Sc<sub>3</sub>P<sub>2</sub> (P4/m) (-1.5% biaxial strain in the (001) plane) was studied in GGA-PBE, where its perpendicular strain ε<sub>⊥</sub> along the (001) normal equals 1.139 %.